Simulation summary

LaO₂ (space group Fm3̄m) was studied in DFT-r2SCAN, where its density of states within about 0.2 eV of the Fermi level equals 1.902 states/eV per atom and its mean Fermi velocity equals 1.621 10⁵ m/s.
Within r2SCAN+D3(BJ), PbH₃Cl (space group Cmc2₁) (at 1 GPa) (remark: doubtful) is found to have a hole mass (harmonic mean over directions) of 1.254 m_e.
Within PET-OMat-S (machine-learned potential), Ga₃AgZr₂ (space group R3̄m) is found to have a volume of 17.9 Å³ per atom.
Within PBEsol+DMFT, Co₈TiY₃ (space group R3m) is found to have a largest lasting moment of a d shell in the paramagnet of 0.403 μB, a largest instantaneous moment of a d shell of 1.656 μB and a mass enhancement of the quasiparticles of 1.615.
Within DFT-r2SCAN, W3Pt (space group Pm-3n) is found to have a density of states within about 0.2 eV of the Fermi level of 0.874 states/eV per atom.
Ni₂Y₂O₇ (space group Fd3̄m) was studied in AM05, where its calculated smallest direct gap equals 0.585 eV.
Within DFT-HSE06, Ge₃S₅Te (space group P3m1) (remark: doubtful: it includes the strain energy of another functional's geometry) is found to have a formation energy of -0.11 eV per atom.
ZnCu₂Sr₂O₂S₂ (space group I4/mmm) was studied in DFT-r2SCAN, where its calculated smallest direct gap equals 1.550 eV.
Within DFT-r2SCAN, Na₂CsP (space group R3m) (on the lattice of CsNa2As) is found to have a calculated band gap of 0.35 eV.
Mo2ZnO4 (space group Fd-3m) (+1.5% uniaxial strain along [110]) was studied in DFT-r2SCAN, where its density equals 6.851 g/cm³, its mean distance to the nearest neighbour equals 1.949 Å, its shortest distance from O to its first shell of neighbours equals 1.882 Å, its longest distance from O to its first shell of neighbours equals 2.117 Å and its mean transverse strain equals -0.664 %.
Within DFT-HSE06, VNbIr₂O₈ (space group Pmmm) is found to have a calculated band gap of 0.00 eV.
Within DFT-PBEsol, Cu₂Ni (space group P3̄m1) is found to have a density of states within about 0.2 eV of the Fermi level of 0.602 states/eV per atom and a mean Fermi velocity of 4.711 10⁵ m/s.
VTiCoO₄ (space group Cm) was studied in WC (remark: doubtful: it includes the strain energy of another functional's geometry), where its formation energy equals -2.23 eV per atom.
Within DFT-PBEsol, Pt₃Pd₉Hf₂Sc₂ (space group C2/m) is found to have a formation energy of -0.97 eV per atom.
Within DFT-r2SCAN, Pb₆Se₅ (space group C2/m) is found to have a lattice constant a of 7.414 Å, a lattice constant b of 12.85 Å, a lattice constant c of 7.479 Å, a density of 8.091 g/cm³, a mean distance to the nearest neighbour of 3.044 Å and a β of the conventional cell of 109.3 °.
C6H7N3O3 (space group P21/c) (+1.6% biaxial strain in the (001) plane, other dimensions held) was studied in optB88-vdW (remark: doubtful), where its hole mass (harmonic mean over directions) equals 5.857 m_e.